Calculated properties

At the rev-vdW-DF2 level, interstitial nitrogen just below the Al/Rh-terminated (110) surface of RhAl (weakest-bound of 4 N_ads per cell (5.3 nm⁻²) taken to its lowest-energy site with depth between 2.15 and 4.3 Å, the rest remaining N_ads) shows a largest atomic displacement in the host lattice caused by all the cell's nitrogen atoms together of 0.64 Å and an energy cost of the host-lattice distortion caused by all N atoms in the cell together of 2.22 eV.